Computed values

ScAlNb2O8 in C222 by HSE06 → theoretical energy band gap 3.2 eV
Si (silicon) by HSE06 → theoretical energy band gap 1.1 eV [experimental value: band gap 1.12 eV (diamond structure)]